Relaxed structures from a DFT study of Si on Hf's site near the interface of amorphous HfO2 on amorphous SiO2

They can include metastable forms and reference structures, such as a clean host or a free molecule. Learned potentials proposed many of the starting structures, and made any amorphous part.

A periodic cell (Hf39O150Si36, charge +1, net moment 1 μB), relaxed in r2SCAN:
225
Lattice="11 0 0 0 11 0 0 0 24.3671" pbc="T T T"
O 6.859 3.553 0.117
Si 7.951 2.338 0.2
Si 3.524 0.508 0.254
Hf 7.849 7.229 0.309
O 1.254 3.234 0.47
Hf 4.407 7.116 0.736
O 0.992 8.67 0.834
O 2.033 0.282 0.941
O 7.074 1.189 1.012
O 9.276 2.785 1.07
Hf 10.568 4.561 1.11
O 6.165 7.985 1.301
O 8.907 8.6 1.401
Hf 0.074 10.569 1.419
O 8.649 5.729 1.494
Hf 7.356 10.075 1.555
O 4.143 0.959 1.713
O 9.165 0.067 1.998
Hf 2.332 2.25 2.071
O 3.351 8.912 2.063
O 0.666 5.871 2.174
O 3.442 6.451 2.352
O 0.301 1.36 2.611
O 4.215 3.329 2.586
Hf 5.753 1.958 2.774
Hf 1.603 7.701 2.822
O 5.805 10.768 2.909
O 7.466 2.985 3.019
O 0.201 9.272 3.019
Hf 9.305 1.854 3.069
O 9.899 4.096 3.201
Hf 7.979 4.954 3.328
O 1.562 3.468 3.383
Hf 9.379 8.364 3.411
O 7.555 9.162 3.394
Hf 3.757 10.411 3.406
Hf 4.071 5.096 3.737
O 6.057 5.48 3.668
O 2.606 1.006 3.791
O 8.185 0.605 4.311
Hf 0.468 5.052 4.282
O 8.418 6.716 4.349
O 10.977 7.142 4.272
O 2.795 8.677 4.265
O 2.272 5.926 4.601
O 5.463 1.628 4.691
Hf 6.624 10.142 4.878
Hf 1.23 1.959 5.014
O 10.103 2.238 5.063
O 4.605 10.151 5.163
O 3.888 3.814 5.325
O 9.376 9.138 5.318
O 7.762 4.445 5.474
O 6.152 8.186 5.458
O 4.545 6.242 5.586
O 0.376 0.145 5.66
O 1.273 3.843 5.797
Hf 6.611 6.241 5.755
Hf 9.26 0.297 6.015
O 10.26 5.32 5.952
Hf 4.133 8.326 6.121
Hf 9.89 7.303 6.154
Hf 4.51 2.191 6.381
O 2.478 1.618 6.606
Hf 9.245 3.576 6.571
Hf 2.767 5.12 6.579
O 7.347 10.638 6.678
O 8.444 1.819 7.083
O 8.136 6.844 7.067
O 0.505 8.016 7.108
Hf 0.863 10.056 7.233
O 2.816 9.689 7.289
O 3.154 6.993 7.414
O 4.947 0.522 7.508
O 5.981 2.866 7.604
O 9.843 10.34 7.741
O 3.471 3.652 7.934
O 5.108 8.7 7.858
O 0.034 3.028 7.97
O 1.284 5.466 8.024
O 5.905 5.77 8.024
Hf 6.836 0.966 8.215
O 8.865 4.268 8.416
Hf 1.865 2.228 8.523
O 0.945 0.44 8.69
Hf 1.693 7.382 8.787
Hf 7.849 6.035 8.939
Hf 4.072 10.315 8.926
Hf 5.159 3.99 9.245
Hf 10.851 4.61 9.242
O 9.841 6.471 9.28
Hf 4.942 7.347 9.333
O 3.381 1.25 9.472
O 8.468 1.117 9.619
O 3.215 8.464 9.622
O 0.451 8.923 9.558
O 6.129 10.417 9.562
Hf 10.124 10.783 9.722
O 6.968 7.58 9.807
O 3.85 5.755 9.901
O 5.998 2.183 10.05
O 6.93 4.61 10.161
O 1.411 3.5 10.259
O 1.116 6.248 10.495
Hf 7.988 2.879 10.6
O 9.089 9.259 10.649
O 9.855 3.676 10.873
Hf 10.441 7.668 10.906
O 4.019 3.615 10.993
Hf 7.079 9.336 10.998
O 10.855 0.895 11.121
O 3.906 10.556 11.24
O 5.137 8.312 11.276
Hf 4.199 1.64 11.389
Hf 2.617 5.042 11.443
Hf 0.287 2.6 11.906
O 9.005 6.636 11.905
O 7.351 10.9 12.128
Si 4.199 9.287 12.201
O 2.383 1.885 12.339
O 7.852 2.432 12.462
O 0.393 7.91 12.576
O 5.427 1.548 12.9
Si 6.992 1.173 13.049
O 1.023 4.343 12.97
O 3.488 5.908 12.973
O 7.278 8.206 12.973
O 2.963 8.68 13.043
Si 8.418 7.057 13.329
O 5.245 9.736 13.391
O 0.327 1.876 13.77
Si 1.867 1.429 13.852
O 2.053 10.864 14.01
Si 0.085 7.631 14.13
Si 6.173 8.652 14.146
O 7.704 5.875 14.161
O 9.63 4.178 14.267
O 9.478 7.814 14.3
Si 0.229 4.581 14.425
Si 4.301 6.047 14.36
O 5.355 7.3 14.397
Si 2.354 9.352 14.408
O 7.42 0.883 14.572
O 5.025 4.613 14.601
O 0.442 6.159 14.651
O 2.775 2.217 14.906
O 0.999 8.671 14.949
Si 8.377 4.769 15.149
O 7.048 9.345 15.312
O 3.426 9.312 15.62
O 7.18 3.829 15.75
O 3.42 6.325 15.71
O 0.67 3.89 15.815
Si 7.593 10.838 15.77
Si 5.56 3.941 15.985
O 4.891 2.498 16.327
O 9.109 10.937 16.34
Si 3.34 2.036 16.411
O 9.09 5.466 16.418
O 3.02 0.536 16.889
O 0.21 1.475 16.905
O 6.653 0.267 16.997
Si 0.821 2.984 17.142
Si 3.284 9.968 17.099
O 5.024 4.896 17.205
Si 4.118 6.257 17.183
O 2.424 2.941 17.402
Si 9.915 0.704 17.526
O 5.194 7.438 17.463
Si 8.836 5.771 17.977
O 2.233 9.097 17.968
O 4.614 9.91 17.95
O 7.514 6.621 18.156
Si 6.072 10.444 18.239
O 9.064 1.861 18.32
O 2.97 6.505 18.305
O 0.069 3.548 18.473
O 10.092 6.599 18.537
Si 6.345 7.588 18.596
O 6.922 9.107 18.592
O 10.271 10.616 18.671
O 8.605 4.401 18.797
Si 2.464 7.887 19.036
Si 9.607 3.184 19.1
O 5.988 0.44 19.479
O 1.099 7.614 19.801
Si 10.549 7.263 19.926
O 5.817 7.155 20.074
O 3.516 8.349 20.191
Si 9.785 10.222 20.168
O 9.72 8.613 20.269
O 8.342 10.839 20.554
Si 6.949 0.629 20.736
O 9.624 3.002 20.732
O 7.158 2.217 20.884
O 10.327 6.204 21.137
Si 4.612 7.565 21.08
O 10.852 10.838 21.212
Si 8.327 2.957 21.705
O 3.894 6.255 21.722
O 6.141 0.09 22.02
O 7.78 4.411 22.202
O 5.249 8.548 22.228
O 2.48 3.995 22.486
O 5.155 4.112 22.492
Si 0.504 0.098 22.649
O 1.113 1.631 22.624
Si 3.787 4.973 22.721
Si 10.413 6.573 22.712
O 0.76 7.474 22.874
O 1.69 9.976 22.899
Si 5.754 9.887 22.99
O 8.528 2.063 23.072
Si 6.518 4.559 23.23
O 9.079 7.345 23.166
Si 1.966 2.76 23.389
O 10.548 5.26 23.678
Si 1.641 8.538 23.698
O 6.369 6.053 23.854
O 3.159 8.067 23.942
O 7.021 9.559 23.947
O 4.503 10.485 23.911
O 10.523 10.923 23.91
O 3.321 1.989 23.962
O 3.772 5.423 24.26

A periodic cell (Hf39O150Si36), relaxed in r2SCAN:
225
Lattice="11 0 0 0 11 0 0 0 24.3671" pbc="T T T"
O 6.945 3.624 0.035
Si 7.978 2.372 0.163
Hf 7.799 7.323 0.219
Si 3.512 0.555 0.256
O 1.265 3.305 0.515
O 0.792 8.865 0.524
O 1.997 0.363 0.893
Hf 4.159 7.447 0.875
O 7.076 1.239 0.986
O 9.293 2.829 1.046
Hf 10.557 4.672 1.118
O 6.047 7.952 1.242
Hf 0.081 10.564 1.322
O 8.88 8.651 1.392
O 8.624 5.805 1.478
Hf 7.391 10.144 1.571
O 4.109 0.971 1.733
O 9.178 0.114 1.967
Hf 2.295 2.252 2.092
O 3.186 8.968 2.112
O 0.612 5.9 2.272
O 3.353 6.492 2.473
O 4.203 3.336 2.6
O 0.307 1.407 2.66
Hf 5.732 1.955 2.789
O 0.231 9.197 2.939
O 5.79 10.777 2.913
Hf 9.312 1.893 3.043
O 7.439 3.009 2.991
O 9.854 4.123 3.205
Hf 1.722 7.699 3.193
Hf 7.937 4.988 3.258
O 1.576 3.507 3.422
Hf 9.401 8.338 3.369
O 7.567 9.164 3.371
Hf 3.699 10.357 3.427
Hf 4.042 5.08 3.74
O 6.015 5.482 3.677
O 2.599 1.003 3.811
O 8.183 0.622 4.287
Hf 0.406 5.049 4.316
O 8.389 6.704 4.33
O 10.938 7.154 4.379
O 2.664 8.768 4.618
O 5.467 1.671 4.714
O 2.209 5.984 4.65
Hf 6.631 10.125 4.862
Hf 1.211 1.985 5.001
O 10.08 2.284 5.071
O 4.635 10.156 5.171
O 9.353 9.143 5.29
O 3.861 3.836 5.352
O 7.71 4.441 5.469
O 6.144 8.184 5.458
O 0.347 0.166 5.608
O 4.508 6.262 5.596
Hf 6.58 6.238 5.727
O 1.261 3.865 5.822
Hf 9.243 0.314 5.993
O 10.213 5.327 6.003
Hf 9.854 7.333 6.182
Hf 4.118 8.354 6.153
Hf 4.495 2.196 6.387
O 2.458 1.618 6.603
Hf 9.176 3.595 6.556
Hf 2.751 5.142 6.605
O 7.337 10.642 6.669
O 8.429 1.815 7.085
O 8.086 6.837 7.066
O 0.486 8.037 7.132
Hf 0.876 10.072 7.157
O 2.811 9.706 7.372
O 4.927 0.535 7.532
O 3.175 7.002 7.477
O 5.966 2.874 7.615
O 9.855 10.326 7.707
O 5.104 8.732 7.903
O 0.021 3.033 7.988
O 3.446 3.659 7.951
O 1.265 5.498 8.038
O 5.865 5.762 8.05
Hf 6.824 0.961 8.21
O 8.832 4.254 8.431
Hf 1.843 2.227 8.513
O 0.929 0.433 8.642
Hf 1.678 7.415 8.807
Hf 7.815 6.028 8.935
Hf 4.059 10.322 8.96
Hf 10.831 4.617 9.231
Hf 5.137 3.994 9.254
O 9.806 6.475 9.282
Hf 4.918 7.348 9.337
O 3.351 1.257 9.492
O 8.458 1.111 9.614
O 0.43 8.932 9.602
O 6.137 10.434 9.581
O 3.2 8.468 9.675
Hf 10.134 10.765 9.688
O 6.951 7.574 9.818
O 3.83 5.756 9.924
O 5.979 2.184 10.062
O 6.909 4.607 10.175
O 1.399 3.518 10.26
O 1.092 6.267 10.508
Hf 7.979 2.876 10.584
O 9.071 9.262 10.638
O 9.841 3.685 10.876
Hf 10.412 7.664 10.912
O 4.004 3.621 11.013
Hf 7.071 9.339 10.996
O 10.865 0.904 11.075
O 5.136 8.314 11.287
O 3.905 10.564 11.251
Hf 4.196 1.651 11.39
Hf 2.599 5.049 11.443
Hf 0.275 2.601 11.883
O 8.982 6.638 11.931
Si 4.184 9.283 12.198
O 7.338 10.88 12.166
O 2.368 1.877 12.328
O 7.855 2.416 12.449
O 0.351 7.932 12.589
O 5.422 1.555 12.907
O 1.015 4.343 12.959
O 3.48 5.902 12.985
O 7.259 8.21 12.999
O 2.932 8.672 13.015
Si 6.984 1.173 13.055
Si 8.394 7.06 13.353
O 5.208 9.734 13.408
Si 1.844 1.417 13.831
O 0.31 1.882 13.753
O 1.997 10.847 13.984
Si 0.056 7.632 14.138
O 7.697 5.871 14.187
Si 6.15 8.663 14.161
O 9.629 4.169 14.27
O 9.452 7.814 14.332
Si 0.228 4.578 14.411
Si 4.302 6.036 14.364
O 5.343 7.301 14.414
Si 2.321 9.34 14.378
O 7.392 0.909 14.592
O 5.043 4.606 14.594
O 0.424 6.157 14.638
O 2.777 2.175 14.886
O 0.981 8.66 14.957
Si 8.386 4.762 15.16
O 7.015 9.375 15.326
O 3.408 9.302 15.572
O 3.423 6.289 15.719
O 7.194 3.813 15.754
O 0.7 3.891 15.791
Si 7.609 10.854 15.774
Si 5.572 3.914 15.97
O 4.913 2.459 16.283
O 9.154 10.934 16.269
Si 3.361 2.003 16.384
O 9.111 5.449 16.427
O 3.035 0.512 16.887
O 0.256 1.466 16.855
O 6.758 0.287 17.068
Si 0.862 2.974 17.107
Si 3.304 9.94 17.057
O 5.025 4.844 17.202
Si 4.13 6.211 17.187
O 2.464 2.931 17.368
Si 9.95 0.702 17.464
O 5.207 7.389 17.459
O 4.683 9.866 17.815
O 2.275 9.066 17.945
Si 8.856 5.763 17.986
O 9.101 1.872 18.234
O 7.493 6.545 18.156
Si 6.106 10.399 18.231
O 2.994 6.465 18.313
O 0.122 3.53 18.445
O 10.069 6.659 18.526
O 6.959 9.058 18.549
Si 6.356 7.551 18.591
O 10.29 10.624 18.621
O 8.674 4.393 18.812
Si 2.498 7.86 19.024
Si 9.661 3.156 19.066
O 5.91 0.314 19.525
O 1.131 7.562 19.764
Si 10.57 7.283 19.924
O 5.84 7.172 20.081
Si 9.809 10.277 20.136
O 3.548 8.366 20.157
O 9.831 8.677 20.289
O 8.31 10.78 20.467
Si 6.942 0.588 20.715
O 9.685 2.907 20.681
O 7.203 2.168 20.771
O 10.274 6.23 21.122
Si 4.642 7.618 21.085
O 10.786 0.053 21.157
Si 8.367 2.883 21.628
O 3.93 6.329 21.745
O 7.826 4.346 22.037
O 6.212 0.158 22.081
O 5.283 8.647 22.179
O 5.172 4.176 22.526
Si 0.494 0.303 22.58
O 1.135 1.828 22.568
O 2.537 4.174 22.643
O 0.786 7.59 22.642
Si 10.439 6.685 22.68
O 1.67 10.16 22.716
Si 3.874 5.121 22.829
O 8.528 2.04 23.028
Si 5.768 9.94 23.01
Si 6.622 4.586 23.108
O 9.145 7.491 23.174
Si 1.999 2.878 23.431
Si 1.584 8.704 23.5
O 6.629 6.11 23.557
O 10.612 5.411 23.7
O 3.083 8.226 23.793
O 10.539 0.159 23.864
O 4.52 10.543 23.924
O 3.334 2.045 23.968
O 7.023 9.559 23.975
O 3.954 5.671 24.335

A periodic cell (Hf39O150Si36, charge +2), relaxed in HSE06:
225
Lattice="11 0 0 0 11 0 0 0 24.3671" pbc="T T T"
Si 4.128 0.464 0.092
O 6.952 3.536 0.1
Si 8 2.292 0.2
Hf 7.881 7.316 0.18
O 1.843 2.747 0.257
Hf 4.525 6.865 0.562
O 1.089 8.633 0.921
O 7.097 1.183 1.011
O 3.143 10.383 0.987
O 9.303 2.755 1.104
Hf 10.259 4.673 1.17
O 6.114 8.044 1.153
O 4.309 1.542 1.279
O 8.603 5.755 1.531
O 8.784 8.568 1.468
Hf 7.197 10.035 1.473
Hf 10.962 10.555 1.513
O 2.123 0.146 1.653
O 9.071 0.034 1.997
Hf 2.492 2.409 2.094
O 0.598 5.771 2.156
O 3.509 6.564 2.244
O 0.232 1.252 2.737
O 4.237 3.486 2.721
Hf 5.723 2.024 2.789
Hf 1.355 7.627 2.791
O 5.556 10.857 2.753
O 7.414 3.028 3.012
O 10.996 9.189 3.003
Hf 9.27 1.841 3.1
O 1.439 3.468 3.333
O 9.802 4.101 3.262
Hf 3.568 10.461 3.289
O 7.358 9.313 3.381
Hf 7.909 4.957 3.475
Hf 9.163 8.425 3.481
O 6.036 5.614 3.715
O 2.689 8.792 3.673
Hf 4.053 5.29 3.771
O 2.782 1.214 3.865
O 10.835 7.101 4.223
O 8.12 0.649 4.312
Hf 0.423 5.024 4.285
O 8.299 6.797 4.425
O 2.203 6.004 4.554
O 5.515 1.559 4.733
Hf 6.438 10.344 4.868
Hf 1.202 1.956 4.997
O 10.064 2.245 5.091
O 4.395 10.134 5.065
O 3.941 3.933 5.362
O 9.331 9.169 5.358
O 7.72 4.5 5.508
O 6.116 8.331 5.54
O 4.489 6.398 5.577
O 0.353 0.158 5.688
O 1.287 3.86 5.761
Hf 6.573 6.381 5.804
Hf 9.2 0.304 6.031
O 10.227 5.325 5.959
Hf 9.87 7.311 6.161
Hf 4.141 8.427 6.247
Hf 4.463 2.233 6.367
O 2.442 1.671 6.619
Hf 9.23 3.588 6.624
Hf 2.741 5.163 6.597
O 7.266 10.708 6.645
O 8.403 1.845 7.101
O 8.127 6.894 7.1
O 0.485 8.049 7.087
O 2.769 9.718 7.344
Hf 0.806 10.091 7.293
O 4.891 0.551 7.509
O 3.141 7.024 7.451
O 5.918 2.889 7.614
O 9.791 10.392 7.762
O 3.427 3.701 7.945
O 5.09 8.75 7.924
O 0.007 3.092 7.964
O 1.251 5.512 8.018
O 5.885 5.836 8.03
Hf 6.777 1.015 8.234
O 8.841 4.312 8.445
Hf 1.835 2.271 8.541
O 0.884 0.504 8.719
Hf 1.667 7.421 8.797
Hf 7.824 6.078 8.966
Hf 4.039 10.367 8.987
Hf 5.121 4.02 9.267
Hf 10.831 4.657 9.27
O 9.824 6.51 9.296
Hf 4.91 7.373 9.397
O 3.344 1.287 9.506
O 0.426 8.963 9.533
O 8.426 1.17 9.629
O 6.093 10.469 9.583
O 3.192 8.495 9.655
O 6.938 7.618 9.831
Hf 10.066 10.853 9.751
O 3.848 5.772 9.936
O 5.969 2.228 10.06
O 6.891 4.648 10.165
O 1.38 3.532 10.27
O 1.102 6.28 10.495
Hf 7.959 2.925 10.623
O 9.069 9.3 10.655
O 9.835 3.703 10.883
Hf 10.422 7.715 10.915
O 3.985 3.64 11.018
Hf 7.058 9.371 11.019
O 10.807 0.925 11.164
O 5.117 8.351 11.3
O 3.898 10.589 11.272
Hf 4.18 1.674 11.435
Hf 2.598 5.073 11.488
Hf 0.265 2.629 11.931
O 8.99 6.663 11.884
O 7.347 10.931 12.133
Si 4.186 9.32 12.236
O 2.356 1.89 12.363
O 7.839 2.461 12.474
O 0.379 7.907 12.586
O 5.433 1.566 12.92
O 1.039 4.363 12.976
O 3.493 5.921 13.01
O 7.275 8.213 12.965
Si 6.999 1.195 13.068
O 2.946 8.714 13.059
Si 8.409 7.056 13.318
O 5.248 9.749 13.413
O 0.314 1.93 13.797
Si 1.835 1.43 13.874
O 1.95 10.859 14.007
O 7.716 5.858 14.135
Si 0.072 7.62 14.139
Si 6.187 8.663 14.151
O 9.653 4.181 14.262
O 9.467 7.797 14.296
Si 0.246 4.579 14.442
Si 4.329 6.053 14.386
O 5.374 7.311 14.4
Si 2.306 9.367 14.419
O 7.469 0.884 14.571
O 5.049 4.617 14.606
O 0.447 6.156 14.66
O 2.789 2.153 14.926
O 0.973 8.659 14.965
Si 8.393 4.763 15.134
O 7.087 9.35 15.294
O 3.381 9.345 15.619
O 7.207 3.81 15.721
O 0.695 3.884 15.822
O 3.489 6.326 15.757
Si 7.667 10.827 15.754
Si 5.593 3.916 15.972
O 4.929 2.47 16.292
O 9.19 10.896 16.309
Si 3.384 2.015 16.423
O 9.09 5.46 16.408
O 0.286 1.442 16.879
O 6.753 0.249 16.998
O 3.089 0.537 16.971
Si 0.875 2.957 17.132
Si 3.328 9.963 17.113
O 5.072 4.838 17.217
Si 4.213 6.224 17.213
O 2.476 2.946 17.389
Si 10.012 0.639 17.5
O 5.348 7.348 17.474
O 4.715 9.831 17.855
Si 8.934 5.691 17.989
O 2.323 9.095 18.032
Si 6.139 10.406 18.204
O 9.153 1.77 18.313
O 3.089 6.507 18.346
O 7.695 6.625 18.28
O 0.13 3.485 18.474
O 10.264 6.401 18.545
Si 6.468 7.55 18.619
O 6.989 9.084 18.602
O 10.405 10.54 18.628
O 8.659 4.301 18.76
Si 9.674 3.1 19.085
Si 2.56 7.873 19.076
O 6.027 0.412 19.439
O 1.187 7.595 19.823
Si 10.658 7.153 19.906
O 5.92 7.116 20.091
O 9.736 8.467 20.133
Si 9.855 10.076 20.082
O 3.608 8.302 20.253
O 8.435 10.768 20.405
Si 7.055 0.545 20.648
O 9.699 2.914 20.715
O 7.246 2.116 20.915
Si 4.701 7.464 21.084
O 10.501 6.132 21.16
O 10.853 10.552 21.248
Si 8.427 2.867 21.707
O 3.994 6.127 21.684
O 6.324 10.872 21.918
O 7.925 4.343 22.196
O 2.752 3.659 22.272
O 5.356 8.39 22.298
O 1.172 1.443 22.381
O 5.342 4.021 22.392
Si 3.91 4.766 22.587
Si 0.584 10.936 22.608
Si 10.601 6.395 22.745
Si 6.115 9.673 22.916
O 1.738 9.81 22.923
O 0.94 7.265 23.032
O 8.603 1.994 23.094
Si 2.286 2.344 23.098
O 3.543 1.258 23.226
Si 6.646 4.504 23.187
O 9.289 7.184 23.234
O 10.65 5.055 23.675
O 6.437 5.992 23.832
Si 1.746 8.432 23.784
O 7.445 9.291 23.758
O 3.277 8.012 24.04
O 10.71 10.923 23.964
O 3.822 5.189 24.134
O 5.295 10.405 24.18

A periodic cell (Hf39O150Si36, charge +1, net moment 1 μB), relaxed in HSE06:
225
Lattice="11 0 0 0 11 0 0 0 24.3671" pbc="T T T"
O 6.837 3.534 0.093
Si 7.947 2.341 0.198
Si 3.515 0.526 0.254
Hf 7.838 7.196 0.319
O 1.248 3.237 0.442
Hf 4.439 6.995 0.643
O 0.994 8.681 0.842
O 2.022 0.324 0.922
O 7.08 1.199 1.022
O 9.263 2.796 1.07
Hf 10.566 4.568 1.11
O 6.146 7.925 1.26
O 8.878 8.582 1.39
Hf 0.088 10.579 1.413
O 8.642 5.716 1.505
Hf 7.36 10.082 1.549
O 4.14 0.965 1.716
O 9.17 0.059 1.984
Hf 2.331 2.273 2.059
O 0.661 5.884 2.17
O 3.245 9.009 2.19
O 3.483 6.465 2.31
O 0.293 1.369 2.603
O 4.21 3.35 2.578
Hf 5.749 1.977 2.766
Hf 1.611 7.73 2.822
O 5.819 10.787 2.918
O 7.467 2.987 3.029
O 0.184 9.276 3.007
Hf 9.304 1.851 3.059
O 9.902 4.099 3.197
O 1.544 3.481 3.365
Hf 7.987 4.949 3.352
Hf 9.373 8.37 3.401
O 7.54 9.149 3.372
Hf 3.778 10.476 3.453
Hf 4.077 5.123 3.731
O 6.068 5.479 3.691
O 2.594 1.048 3.787
O 8.196 0.597 4.305
Hf 0.472 5.076 4.26
O 10.976 7.161 4.267
O 2.796 8.702 4.293
O 8.424 6.724 4.352
O 2.282 5.943 4.578
O 5.41 1.643 4.668
Hf 6.65 10.123 4.877
Hf 1.221 1.984 5.008
O 10.097 2.245 5.058
O 4.639 10.149 5.189
O 3.891 3.841 5.326
O 9.354 9.145 5.308
O 7.778 4.454 5.478
O 6.167 8.183 5.478
O 4.547 6.259 5.585
O 0.374 0.166 5.66
O 1.273 3.867 5.777
Hf 6.616 6.242 5.764
O 10.267 5.335 5.932
Hf 9.259 0.317 6.019
Hf 9.889 7.313 6.141
Hf 4.146 8.334 6.132
Hf 4.502 2.211 6.382
O 2.473 1.642 6.604
Hf 9.271 3.592 6.574
Hf 2.766 5.133 6.571
O 7.352 10.665 6.673
O 8.451 1.842 7.083
O 8.148 6.84 7.07
O 0.5 8.036 7.101
Hf 0.866 10.074 7.226
O 2.815 9.691 7.299
O 3.163 6.996 7.418
O 4.944 0.545 7.516
O 5.976 2.878 7.601
O 9.854 10.354 7.736
O 3.472 3.665 7.931
O 5.107 8.712 7.87
O 0.053 3.051 7.972
O 1.283 5.488 8.018
O 5.914 5.78 8.032
Hf 6.834 0.981 8.215
O 8.893 4.296 8.41
Hf 1.872 2.239 8.528
O 0.946 0.454 8.683
Hf 1.694 7.402 8.775
Hf 7.858 6.042 8.943
Hf 4.078 10.322 8.927
Hf 5.167 3.995 9.247
Hf 10.864 4.63 9.251
O 9.847 6.482 9.3
Hf 4.946 7.354 9.338
O 3.379 1.256 9.484
O 8.468 1.124 9.614
O 3.221 8.466 9.625
O 0.455 8.934 9.56
O 6.134 10.429 9.559
Hf 10.132 10.795 9.719
O 6.967 7.586 9.807
O 3.875 5.754 9.916
O 6.005 2.195 10.048
O 6.945 4.606 10.151
O 1.418 3.516 10.268
O 1.13 6.26 10.486
Hf 7.995 2.876 10.607
O 9.098 9.271 10.646
O 9.862 3.674 10.868
Hf 10.448 7.681 10.911
O 4.021 3.616 10.994
Hf 7.085 9.343 10.99
O 10.858 0.911 11.113
O 3.915 10.564 11.245
O 5.143 8.329 11.275
Hf 4.202 1.646 11.397
Hf 2.632 5.054 11.441
Hf 0.296 2.608 11.911
O 9.007 6.648 11.899
O 7.353 10.896 12.129
Si 4.205 9.296 12.205
O 2.387 1.888 12.354
O 7.864 2.421 12.462
O 0.401 7.885 12.584
O 5.442 1.549 12.896
Si 7.002 1.167 13.048
O 1.012 4.344 12.984
O 3.495 5.906 12.983
O 7.281 8.203 12.966
O 2.966 8.696 13.045
Si 8.42 7.056 13.323
O 5.248 9.732 13.398
O 0.326 1.882 13.771
Si 1.859 1.427 13.86
O 2.023 10.861 14.008
O 7.71 5.871 14.145
Si 0.085 7.618 14.135
Si 6.182 8.648 14.14
O 9.626 4.178 14.294
O 9.479 7.808 14.293
Si 0.225 4.576 14.441
Si 4.31 6.049 14.367
O 5.365 7.298 14.396
Si 2.343 9.356 14.407
O 7.435 0.873 14.567
O 5.025 4.614 14.611
O 0.434 6.152 14.67
O 2.769 2.193 14.923
O 0.997 8.663 14.946
Si 8.369 4.778 15.154
O 7.066 9.337 15.297
O 3.404 9.329 15.625
O 3.44 6.332 15.719
O 7.174 3.837 15.752
O 0.667 3.883 15.828
Si 7.605 10.827 15.76
Si 5.557 3.939 15.991
O 4.886 2.499 16.331
O 9.114 10.93 16.342
Si 3.339 2.031 16.426
O 9.056 5.497 16.422
O 3.029 0.538 16.923
O 0.212 1.468 16.911
O 6.652 0.243 16.978
Si 3.281 9.969 17.109
Si 0.822 2.975 17.15
O 5.021 4.886 17.213
Si 4.13 6.252 17.192
O 2.422 2.938 17.41
Si 9.918 0.697 17.527
O 5.217 7.416 17.482
O 4.62 9.891 17.943
Si 8.837 5.767 17.989
O 2.237 9.096 17.983
O 7.528 6.616 18.225
Si 6.074 10.432 18.225
O 9.067 1.852 18.315
O 2.981 6.508 18.307
O 0.073 3.529 18.484
O 10.104 6.578 18.541
Si 6.351 7.585 18.623
O 6.922 9.102 18.597
O 10.27 10.614 18.675
O 8.613 4.384 18.783
Si 2.466 7.881 19.041
Si 9.609 3.17 19.098
O 6.005 0.442 19.452
O 1.103 7.598 19.799
Si 10.554 7.252 19.925
O 5.816 7.17 20.1
O 3.508 8.337 20.206
Si 9.788 10.21 20.168
O 9.727 8.604 20.254
O 8.344 10.822 20.56
Si 6.945 0.601 20.727
O 9.611 2.987 20.727
O 7.152 2.183 20.904
O 10.327 6.207 21.143
Si 4.598 7.552 21.093
O 10.858 10.812 21.214
Si 8.322 2.935 21.704
O 3.889 6.227 21.713
O 6.107 0.037 21.978
O 7.772 4.389 22.192
O 5.214 8.515 22.27
O 2.47 3.945 22.422
O 5.159 4.077 22.429
Si 0.518 0.065 22.647
O 1.133 1.593 22.62
Si 3.778 4.911 22.664
Si 10.391 6.575 22.716
O 0.733 7.47 22.899
O 1.698 9.942 22.901
Si 5.716 9.878 22.992
O 8.532 2.059 23.078
Si 6.5 4.528 23.201
O 9.045 7.331 23.157
Si 1.963 2.742 23.372
O 10.524 5.266 23.683
Si 1.64 8.515 23.714
O 6.334 6.014 23.843
O 4.465 10.495 23.893
O 10.534 10.901 23.903
O 3.327 2.009 23.969
O 3.139 8.009 23.984
O 6.976 9.587 23.962
O 3.759 5.31 24.214
